{"formula": "colquiriite-type LiCaVF6", "sg": "P-31c", "xc": "DFT-HSE06", "ΔEf [eV per atom]": -3.57}
{"formula": "CaLuMn4Si4", "sg": "P4/mmm", "xc": "DFT-r2SCAN", "ΔEf [eV per atom]": -0.53}
{"formula": "Ni4Zn", "sg": "I4/m", "xc": "DFT-r2SCAN", "ΔEf [eV per atom]": -0.08}
{"formula": "In2V2O7", "sg": "Fd-3m", "xc": "DFT-HSE06", "ΔEf [eV per atom]": -2.07}
{"formula": "CeCr2Si2C", "sg": "P4/mmm", "xc": "DFT-r2SCAN", "ΔEf [eV per atom]": -0.44}
{"formula": "Zr2Mn12GaSn11", "sg": "P-6m2", "xc": "DFT-r2SCAN", "ΔEf [eV per atom]": -0.15}
{"formula": "CrNbO4", "sg": "I41md", "xc": "r2SCAN+U", "ΔEf [eV per atom]": -2.75}
{"formula": "Na2MnO3", "sg": "C2/m", "xc": "DFT-r2SCAN", "ΔEf [eV per atom]": -2.01}